First-principles data

- hexagonal CrPF (P-6m2), constrained to the WPF lattice: rev-vdW-DF2 mean nearest-neighbour distance 2.221 Å, average distance from the Cr site to its first coordination shell 2.425 Å
- trigonal Cd<sub>5</sub>HgS<sub>2</sub>Se<sub>4</sub> (P3m1), +2.4% biaxial strain in (0001), no Poisson relaxation: GGA-PBE mean nearest-neighbour distance 2.670 Å, shortest center-to-vertex distance in the Hg coordination polyhedron 2.677 Å, longest Hg bond length in the first coordination shell 2.748 Å
- cubic rubidium copper trifluoride, constrained to the RbMnF<sub>3</sub> lattice: DFT-LDA mean nearest-neighbour distance 2.241 Å, mean Cu-site bond distance (CN = 6) 2.069 Å
- tetragonal PtPdNi<sub>2</sub> (I4/mmm), constrained to the CoPdNi<sub>2</sub> lattice: GGA-PBE mean nearest-neighbour distance 2.577 Å, mean Pt-site bond distance (CN = 12) 2.578 Å
- Ba2OsGaO6 (Fm-3m), on the lattice of Sr2OsGaO6: r²SCAN mean nearest-neighbour distance 2.117 Å, mean Ba-site bond distance (CN = 12) 2.768 Å
- orthorhombic Sn<sub>3</sub>HfO<sub>8</sub> (Cmmm), constrained to the Sn<sub>3</sub>GeO<sub>8</sub> lattice: GGA-PBE mean nearest-neighbour distance 2.041 Å, mean Hf-site bond distance (CN = 6) 2.053 Å
- monoclinic CuAlAs<sub>2</sub>P<sub>2</sub> (C2), -1.5% biaxial strain in (001), no Poisson relaxation: GGA-PBEsol mean nearest-neighbour distance 2.315 Å, shortest center-to-vertex distance in the As coordination polyhedron 2.326 Å, longest As bond length in the first coordination shell 2.516 Å
- tetragonal SrPbSn<sub>2</sub>O<sub>6</sub> (P4/mmm), constrained to the SrCaSn<sub>2</sub>O<sub>6</sub> lattice: GGA-PBE mean nearest-neighbour distance 2.208 Å, mean Pb-site bond distance (CN = 12) 2.908 Å
- Sb4SeTe5 (P1), +1% biaxial strain in the (010) plane, other dimensions held: r2SCAN+D3(BJ) mean nearest-neighbour distance 2.956 Å, shortest center-to-vertex distance in the Se coordination polyhedron 2.749 Å, longest Se bond length in the first coordination shell 2.868 Å
- monoclinic YScGa<sub>2</sub>N<sub>4</sub> (P2/m), constrained to the YScAl<sub>2</sub>N<sub>4</sub> lattice: DFT-LDA mean nearest-neighbour distance 2.136 Å, mean Ga-site bond distance (CN = 6) 2.127 Å
- tetragonal SRO (I4/mcm), -2.4% biaxial strain in (100), no Poisson relaxation: GGA-PBE mean nearest-neighbour distance 2.076 Å, shortest center-to-vertex distance in the O coordination polyhedron 1.960 Å, longest O bond length in the first coordination shell 1.977 Å
- hexagonal TiMoS<sub>4</sub> (P-6m2), +1.5% [11-20]/[1-100] shear strain: r2SCAN+D3(BJ) mean nearest-neighbour distance 2.408 Å, shortest center-to-vertex distance in the Mo coordination polyhedron 2.411 Å, longest Mo bond length in the first coordination shell 2.424 Å